We ran rSCAN on rock-salt scandium monophosphide in #225 and found that its density of states within about 0.2 eV of the Fermi energy is 0.105 states/eV per atom.
When Li2F in P-3m1 (on the lattice of Ag2F) is calculated with PBE+SOC, the density of states within about 0.2 eV of the Fermi energy is 0.141 states/eV per atom.